r2SCAN run on rhombohedral RbZn2BO3Br2 [R32] finished: V/N = 24 Å³/atom
PBEsol run on trigonal Ga2AlSbAs2 [P3m1] finished: C44 = 32.16 GPa
PBE run on TaNbC2 [Cm], +1% uniaxial strain along [001], other dimensions held finished: electronic DOS in a window of about ±0.4 eV centered on the Fermi energy = 0.336 states/eV per atom
PBE run on tetragonal BeHgZn2Te4 [P-4m2], Pmm2 configuration, 57% heteroatomic pairs (remark: doubtful: it includes the strain energy of another functional's geometry) finished: energy measured from that of the Pmm2 ordering with an unlike-pair fraction of 29% = 1.352 meV per atom